| formula | space group | case | functional | remark | result |
|---|---|---|---|---|---|
| Si(100) slab with H surface coverage of 5.1 atoms per square nanometre, built from the bare p(2×2) surface with buckled dimers | - | 1.18 nm² cell | RPBE//r2SCAN+rVV10 | r2SCAN+rVV10 missed its lab check on level shifts | vacuum level shift relative to the unmodified surface, referenced to the electrostatic potential deep in the slab -0.24 eV |
| the reaction SiHI* → SiH* + I* on Si-terminated ZrSi2(021) (axes c < a < b) | - | - | rev-vdW-DF2 | - | transition-state Si–I bond length for the bond being broken 2.81 Å; absolute value of the transition-state imaginary frequency, frozen slab 38 cm-1; transition-state net Bader charge of the adsorbate -0.42 e; zero-point energy contribution to the forward activation barrier -0.02 eV |
| adatom of S on free-standing puckered monolayer GeS | - | - | HSE06 | such sites, shapes and spins missed their lab check | total magnetic moment (spin only) in charge state +2 0.0 Bohr magnetons; total magnetic moment (spin only) in charge state +1 1 Bohr magnetons; total magnetic moment (spin only) in charge state 0 0.0 Bohr magnetons; total magnetic moment (spin only) in charge state -1 1 Bohr magnetons; total magnetic moment (spin only) in charge state -2 0.0 Bohr magnetons |
| Al(CH3)2BrCl(a) → Al(CH3)2Br(a) + Cl(a) on Al3Sc(111)-Al/Sc | - | - | RPBE//rev-vdW-DF2 | this method puts whole depositions too far uphill | ΔE_rxn (species adsorbed separately) -0.21 eV |
| cyclo[CH2CH2CH2CH2CH2CH](ads) on Ir(211) | - | - | rev-vdW-DF2 | this method missed its lab check | formation energy w.r.t. CH4(g) + H2(g) 3.11 eV |
| (111)-oriented polar orthorhombic Hf0.5Zr0.5O2 (space group Pca2_1) between short-circuited (0001)-oriented ruthenium electrodes | - | 6 cation planes thick, ordered alloy, hcp Ru strained to fit the film, abrupt single-domain model, polarization counted from cubic fluorite, with Ta in place of all the outermost cations and 1/2 O added for each outermost cation at its top interface, polarized toward the top interface | r2SCAN+rVV10 | not checked against measurements; the film became distorted at an interface | out-of-plane electric field in the film (negative when opposite to the polarization) -3.0 MV/cm |
| the reaction HF* + O* → OH* + F* on Rh(211) | - | - | rev-vdW-DF2 | this method missed its lab check; a lower minimum lies just before the saddle; the top lies below the separated reactants or products | reaction barrier referenced to the separately adsorbed reactants -0.09 eV |
| Al vacancy on Al-terminated D513 Cu2Al3(0001) | - | ideal cut | RPBE + transition-state theory with r2SCAN vibrations | the same calculation in r2SCAN missed its lab check on pure metals' adatoms; another, rearranged cut of this plane is lower; this ideal face wouldn't be stable in equilibrium | log10 D of the defect itself, not weighted by its concentration, in cm²/s at 300 °C -6.8; log10(δD_s / cm³ s⁻¹) at 100 °C, stoichiometric crystal -31.7; log10(δD_s / cm³ s⁻¹) at 300 °C, stoichiometric crystal -23.6; log10(δD_s / cm³ s⁻¹) at 400 °C, stoichiometric crystal -21.4 |
| trigonal Ta2C | P-3m1 | interstitial Ni diffusion | RPBE on r2SCAN geometries | not checked against measurements | migration barrier within the (001) plane 2.66 eV; Em (3D), upper bound 3.95 eV; solution energy at the highest saddle point, relative to bulk Ni 6.18 eV |
| gas-phase dissociative ionization e⁻ + Zn(iBu) → Zn⁺ + iBu + 2 e⁻ | - | - | ωB97M-V//ωB97X-D3(BJ) | not checked against measurements | thermodynamic threshold (T = 0 K) 9.94 eV |
| Cu2O(100) surface bearing 5.6 bridging OH groups per nm², representing the native oxide of copper | - | (cyclopentadienyl)trimethoxohafnium adsorbed, 1.43 nm² cell, gas at 10 Pa | transition-state theory on optB88-vdW//r2SCAN+rVV10 | not checked against measurements | log10(θ) at adsorption-desorption equilibrium for the intact molecule, 250 °C, reactions ignored -6.6 |
| amorphous indium gallium zinc oxide with an atomic ratio of In:Ga:Zn = 1:2:1 | - | O atom (bonded to 1 In and 2 Ga; 2.77 Å from the defect) at an O vacancy holding one H (charge -1; as H on metal; the missing O was bonded to 1 In and 2 Ga; nearest metals Ga at 1.9 Å, In at 2.5 Å, Ga at 2.7 Å, In at 3.0 Å and In at 3.6 Å) | r2SCAN | not checked against measurements; a learned potential made the glass; metals trap two of the electrons, and in HSE06 such forms are almost never as stable as charge +1; includes a lasting rearrangement of the glass; without the cell's charged background, about 0.2 eV higher per unit of positive charge; with the core hole its sign may differ | initial-state oxygen 1s core-electron binding energy minus its mean value in the film without defects 0.31 eV; initial-state chemical shift of the O 1s XPS binding energy from the same atom's defect-free value -0.05 eV |